Calculated properties

Compound, Space group, Case, Theory, Remark, Result
AgCu3S2, "R-3m, #166", on the lattice of NaCu3S2, r²SCAN-L, -, mean density of states in a window of roughly ±0.2 eV centred on EF 0.091 states/eV per atom
ordered Sn0.5Si0.125Ge0.375, "R3m, #160", -0.75% uniaxial strain along [0001], r2SCAN meta-GGA, -, "mean density of states in a window of roughly ±0.2 eV centred on EF 0.090 states/eV per atom; elastic strain energy 0.578 meV per atom; σ (uniaxial, tension positive) -0.779 GPa"
CoCrF6, R-3, -, SOGGA11, -, mean density of states in a window of roughly ±0.2 eV centred on EF 1.002 states/eV per atom; electron spin polarization in an energy window around EF -100 %; max. atomic spin moment ms 2.897 Bohr magnetons
Ti6CO2, "P-31m, #162", -, HISS, -, mean density of states in a window of roughly ±0.2 eV centred on EF 0.505 states/eV per atom
Sc4C, Cmce, on the lattice of Sc4O, GGA-PBEsol, -, mean density of states in a window of roughly ±0.2 eV centred on EF 1.538 states/eV per atom
CeCoAs2, "P4/nmm, #129", on the lattice of CePdAs2, r2SCAN meta-GGA, -, mean density of states in a window of roughly ±0.2 eV centred on EF 1.232 states/eV per atom; electron spin polarization in an energy window around EF 44.76 %; max. atomic spin moment ms 0.890 Bohr magnetons
ordered CaZn2Al0.5Ga1.5, "C222, #21", -, HSEsol, -, mean density of states in a window of roughly ±0.2 eV centred on EF 0.276 states/eV per atom
BaIrGeO6, P312, -, LDA+SOC, -, mean density of states in a window of roughly ±0.2 eV centred on EF 0.600 states/eV per atom; max. atomic spin moment ms 0.313 Bohr magnetons; largest magnitude of the atomic orbital moment μL 0.111 Bohr magnetons
ScAg5As, P4/mmm, -, GGA-PBEsol, -, mean density of states in a window of roughly ±0.2 eV centred on EF 0.530 states/eV per atom
Cd3SbBr3, "Pm-3m, #221", -, DFT-LDA, -, mean density of states in a window of roughly ±0.2 eV centred on EF 0.179 states/eV per atom
MnCo4Ga3, "Pmmm, #47", "+2.4% biaxial strain in the (100) plane, other dimensions held", r2SCAN meta-GGA, doubtful, mean density of states in a window of roughly ±0.2 eV centred on EF 0.415 states/eV per atom; electron spin polarization in an energy window around EF 44.64 %; max. atomic spin moment ms 3.405 Bohr magnetons
AgTlVF6, F-43m, -1.5% biaxial strain in the (111) plane, r2SCAN meta-GGA, "doubtful: the run may have ended in a false, metastable or unconverged electronic or spin state", mean density of states in a window of roughly ±0.2 eV centred on EF 0.917 states/eV per atom; elastic strain energy 0.690 meV per atom
VAs2, I4/mmm, -, DFT-LDA, -, mean density of states in a window of roughly ±0.2 eV centred on EF 0.619 states/eV per atom; average electron speed at the Fermi level 5.301 10⁵ m/s
CoAu5, P4/mmm, "+1.5% biaxial strain in the (001) plane, other dimensions held", GGA-PBEsol, -, mean density of states in a window of roughly ±0.2 eV centred on EF 0.740 states/eV per atom; electron spin polarization in an energy window around EF -64.07 %; max. atomic spin moment ms 1.812 Bohr magnetons; magnetocrystalline anisotropy energy density (positive for an easy axis) 0.350 MJ/m³; M_orb for the most magnetic atomic species 0.065 Bohr magnetons; elastic strain energy 8.049 meV per atom
Cd3Sn2SeTe4, "Imm2, #44", on the lattice of Pb3Sn2SeTe4, r2SCAN meta-GGA, -, mean density of states in a window of roughly ±0.2 eV centred on EF 0.202 states/eV per atom
TiPtSi2, "Pmmm, #47", -3% uniaxial strain along [010], BLYP, -, mean density of states in a window of roughly ±0.2 eV centred on EF 0.544 states/eV per atom; average electron speed at the Fermi level 4.917 10⁵ m/s
Co2Cu3, R-3m, -, r²SCAN+rVV10, -, mean density of states in a window of roughly ±0.2 eV centred on EF 0.469 states/eV per atom; electron spin polarization in an energy window around EF -40.88 %; max. atomic spin moment ms 1.889 Bohr magnetons
ZrHf2Al4, "I4/mmm, #139", -, HSE06 hybrid DFT, -, mean density of states in a window of roughly ±0.2 eV centred on EF 0.421 states/eV per atom
SrNiCu4, "P-6m2, #187", -, r2SCAN meta-GGA, -, mean density of states in a window of roughly ±0.2 eV centred on EF 0.320 states/eV per atom
WC, "P4/nmm, #129", +2.25% biaxial strain in the (100) plane, MN15-L, -, mean density of states in a window of roughly ±0.2 eV centred on EF 0.455 states/eV per atom; average electron speed at the Fermi level 7.552 10⁵ m/s
LaAg2Pb2, "I4/mmm, #139", -, HSE03, -, mean density of states in a window of roughly ±0.2 eV centred on EF 0.233 states/eV per atom
PtIn7, "Fm-3m, #225", -, vdW-DF-cx, -, mean density of states in a window of roughly ±0.2 eV centred on EF 0.505 states/eV per atom
CaYPd4Si2P2, "P4mm, #99", +2% uniaxial strain along [110], SG4, -, "mean density of states in a window of roughly ±0.2 eV centred on EF 0.404 states/eV per atom; elastic strain energy 1.956 meV per atom; σ (uniaxial, tension positive) 1.971 GPa"
SiSb3, "R-3m, #166", -, r2SCAN meta-GGA, -, mean density of states in a window of roughly ±0.2 eV centred on EF 0.353 states/eV per atom